First-principles data

Task: estimate the r²SCAN result for InAlSe3 in Cc.
Answer: mean electron mass 0.21 electron masses

Task: estimate the r²SCAN result for Ba2SeTe in P4/mmm.
Answer: calculated smallest direct gap 2.121 eV

Task: estimate the HSE06 result for Mn2Co3Al in Cmmm.
Answer: net moment 2.08 μB per atom

Task: estimate the HSE06 result for LaCuZnAl2 in I-4m2.
Answer: density of states within about 0.2 eV of the Fermi level 0.346 states/eV per atom, shear modulus (Hill average) 44.73 GPa, Young's modulus (Hill average) 112.4 GPa, elastic constant C11 152.7 GPa, elastic constant C12 27.88 GPa and elastic constant C13 51.65 GPa

Q: What does PBEsol give for ScAgW2O8 in I-4m2 (under 7.5 GPa) (remark: without LO-TO splitting)?
A: The top optical phonon is 994 cm⁻¹.

Q: What does PET-OMat-S+D3(BJ) (machine-learned potential) give for AgZn2InSe4 in I-42m (under biaxial strain of -1.5% in the (001) plane) (remark: without LO-TO splitting)?
A: The top optical phonon is 223 cm⁻¹.

Task: estimate the PET-OMat-S (machine-learned potential) result for high-pressure clinoenstatite (magnesium metasilicate) in C2/c (under biaxial strain of -1.5% in the (001) plane).
Answer: energy relative to the unstrained cell 2.910 meV/atom and mean in-plane stress, positive in tension -3.084 GPa

Task: estimate the r²SCAN result for Cs3RbAu2AsP in Pm.
Answer: density 5.794 g/cm³, mean distance to the nearest neighbour 3.035 Å, lattice constant a 6.556 Å, lattice constant b 6.694 Å, lattice constant c 6.819 Å and β of the conventional cell 109.5 °

Task: estimate the PBEsol result for PbAl2ZrO6 in P-3m1.
Answer: mean electron mass 1.42 electron masses

Q: What does HSE06 give for MgBe2SeS2 in Cc (under uniaxial strain of +2.4% in the [001] direction, other dimensions fixed) (remark: without LO-TO splitting)?
A: The top optical phonon is 552 cm⁻¹.

Task: estimate the SevenNet-l3i5 (machine-learned potential) result for Pt2Cu3 in R-3m (under biaxial strain of +2.4% in the (0001) plane).
Answer: volume 14.0 Å³ per atom

Task: estimate the LDA result for CrFeCoSn in F-43m.
Answer: energy of formation 0.09 eV per atom

Q: What does r²SCAN give for In7P5Sb2 in R3m?
A: The lowest optical phonon at the zone centre (negative if imaginary) is 23.89 cm⁻¹.

Task: estimate the r²SCAN result for ZnLaNi2As2 in P-3m1.
Answer: resistivity from phonons at 300 K (in the basal plane) 68.20 μΩ cm, resistivity from phonons at 300 K (along c) 83.87 μΩ cm, electron-phonon coupling constant λ 0.744 and electrons' mean free path at 300 K 3.024 nm

Q: What does PET-OMat-S (machine-learned potential) give for Mg3Ag2Zn in Cmmm?
A: The lowest optical phonon at the zone centre (negative if imaginary) is 35.72 cm⁻¹.

Task: estimate the r²SCAN result for CsBa2O6At in R-3.
Answer: volume 19.8 Å³ per atom

When TiS2 (CdI2 type, P-3m1) is measured, the band gap is 0.3 eV (single crystal).
Task: estimate the LDA result for cubic titanium(IV) sulfide in Fd-3m.
Answer: calculated band gap 0.00 eV

Q: What does DD-r²SCANH give for BaPb2F6 in Immm?
A: The calculated smallest direct gap is 8.119 eV.

Q: What does PBEsol give for SrCaAu2Sb2 in Cm (remark: doubtful: the cell and its end members may not have kept one structure)?
A: The energy of mixing from SrAuSb and CaAuSb in the P-6m2 structure is 6.890 meV/atom.

Task: estimate the HSE06 result for InGa4PSb4 in I-4.
Answer: volume 28.0 Å³ per atom

Q: What does r²SCAN give for RhNi4Al5 in P4/mmm?
A: The volume is 12.1 Å³ per atom.

Task: estimate the PBEsol result for Sc2Rh3In2 in R-3m.
Answer: lowest optical phonon at the zone centre (negative if imaginary) 87.17 cm⁻¹, resistivity from phonons at 300 K (in the basal plane) 13.95 μΩ cm, resistivity from phonons at 300 K (along c) 12.51 μΩ cm, electron-phonon coupling constant λ 0.202 and electrons' mean free path at 300 K 12.34 nm

Q: What does LDA give for Li2O (lithia) in Fm-3m (under uniaxial strain of +4.5% in the [111] direction, other dimensions fixed)?
A: The hole mass (harmonic mean over directions) is 1.385 m_e, the energy relative to the unstrained cell is 7.819 meV/atom and the uniaxial stress, positive in tension is 6.857 GPa.

Task: estimate the PET-OMat-S (machine-learned potential) result for PbSi4C4Sn in P3m1.
Answer: elastic constant C11 242.7 GPa, elastic constant C12 69.14 GPa, elastic constant C13 10.14 GPa, elastic constant C33 71.29 GPa and elastic constant C44 -5.72 GPa

Task: estimate the HSE06 result for BaPtAu4 in Cmmm (under 2 GPa) (remark: without LO-TO splitting).
Answer: top optical phonon 175 cm⁻¹

Q: What does PBEsol give for AgLiAl2Se4 in I-4?
A: The bulk modulus is 49 GPa.

Task: estimate the SevenNet-l3i5 (machine-learned potential) result for Mg3Sb2O8 in R-3m.
Answer: energy of formation -1.91 eV per atom

Q: What does ωB97X give for MgHgZn2Te4 in P3m1?
A: The calculated smallest direct gap is 5.393 eV.

Q: What does PBEsol give for LaY5Al4 in P4/mmm?
A: The density of states within about 0.2 eV of the Fermi level is 0.628 states/eV per atom, the shear modulus (Hill average) is 34.21 GPa, the Young's modulus (Hill average) is 84.49 GPa, the elastic constant C11 is 81.28 GPa, the elastic constant C12 is 37.95 GPa and the elastic constant C13 is 43.66 GPa.

Q: What does r²SCAN+rVV10 give for Fe6BSiGe in P-6?
A: The volume is 10.9 Å³ per atom.

Task: estimate the HSE06 result for Hf3Ge3N8 in R-3m (under biaxial strain of -3% in the (11-20) plane).
Answer: calculated band gap 2.40 eV

Q: What does HSE06+D3(BJ) give for Hf2TiSe4Te2 in P3m1 (under +2.25% shear between [11-20] and [0001])?
A: The density of states within about 0.2 eV of the Fermi level is 0.164 states/eV per atom, the energy relative to the unstrained cell is 0.802 meV/atom and the shear stress is 0.479 GPa.